First-principles data

According to GGA-PBEsol, Al substituting for Ga (site 3 of 3) in Sc2InGa3N6 (space group Pm) (1 in 6) has a substitution energy of -2.14 eV.
According to PBE+D3, arsenic substituting for germanium (site 4 of 9) in Ge9Si (space group R3m) (1-in-36 replacement) (remark: doubtful: it includes the strain energy of another functional's geometry) has a substitution energy of 0.19 eV.
According to r²SCAN, boron substituting for carbon (site 2 of 2) in AlC4Nb6Si (space group P-6m2) (1-in-16 replacement) has a substitution energy of -0.01 eV.
At the GGA-PBE level, bismuth at a substitutional site in simple cubic Ge (1-in-32 replacement) shows a substitution energy of 0.54 eV.